{"formula": "Li2GeTe3", "sg": "Imm2", "xc": "HSE06", "calculated smallest direct gap [eV]": 0.719, "hole mass (harmonic mean over directions) [m_e]": 0.754}
{"formula": "TiZr2SiO8", "sg": "Imm2", "case": "same cell size and shape as Zr2TiGeO8", "xc": "PBEsol", "calculated smallest direct gap [eV]": 2.240}
{"formula": "InAl2Se3 (indium aluminum selenide)", "sg": "C2/m", "xc": "DD-r2SCANH", "calculated smallest direct gap [eV]": 2.728}
{"formula": "Rb3MoO3F3", "sg": "R3", "xc": "HSE06", "calculated smallest direct gap [eV]": 5.685}
{"formula": "BiTlAg2I4Br2", "sg": "P1", "case": "same cell size and shape as Na2TlBiI4Br2", "xc": "PBEsol", "calculated smallest direct gap [eV]": 1.999}
{"formula": "Cs2CaCd2S4 (cesium calcium cadmium sulfide)", "sg": "C2/m", "case": "same cell size and shape as Cs2CaCd2Se4", "xc": "HSE06", "calculated smallest direct gap [eV]": 2.801}
{"formula": "CdI2-type SiS2", "sg": "P-3m1", "case": "+1% uniaxial strain along [11-20]", "xc": "HSE06+D3", "calculated smallest direct gap [eV]": 2.889, "energy relative to the unstrained cell [meV/atom]": 1.121, "uniaxial stress, positive in tension [GPa]": 1.968}
{"formula": "1T-PtS2", "sg": "P-3m1", "case": "+2.25% shear strain between [1-100] and [0001]", "xc": "vdW-DF3-opt2", "remark": "doubtful: it relaxed to a cell whose proportions differ from the given one's by over 8%", "calculated smallest direct gap [eV]": 0.530}
{"formula": "Ba3Sr4O7", "sg": "Immm", "case": "-2.4% uniaxial strain along [001]", "xc": "PBEsol", "calculated smallest direct gap [eV]": 2.313}
{"formula": "HfSe3", "sg": "P21/m", "case": "+0.75% shear strain between [100] and [010]", "xc": "rVV10", "remark": "doubtful: the gap is so narrow that the bands may be crossed or inverted", "calculated smallest direct gap [eV]": 0.439}
{"formula": "TiSi3O8", "sg": "P-4", "xc": "HSE06", "calculated smallest direct gap [eV]": 6.374}
{"formula": "LuRhF6 (lutetium rhodium fluoride)", "sg": "R-3", "xc": "DSH", "calculated smallest direct gap [eV]": 8.451}
{"formula": "aluminum nitride", "case": "sheared by +4.5% between the [1-100] and [11-20] axes", "measured": "unstrained AlN (P63mc): band gap = 6.0 eV (direct)", "xc": "GLLB-SC", "calculated smallest direct gap [eV]": 6.529}
{"formula": "SnGeSi6", "sg": "P-42m", "case": "under biaxial strain of +1.2% in the (001) plane", "xc": "r²SCAN", "calculated smallest direct gap [eV]": 0.414}
{"formula": "tin disulfide", "sg": "Pna21", "measured": "SnS2 (CdI2 type (C6), P-3m1): smallest direct gap = 2.88 eV (direct transition, optical absorption)", "xc": "LDA", "calculated smallest direct gap [eV]": 1.488}
{"formula": "GaBP2", "sg": "P-4m2", "case": "uniaxially strained by +1% along [001]", "xc": "MN12-SX", "calculated smallest direct gap [eV]": 1.518}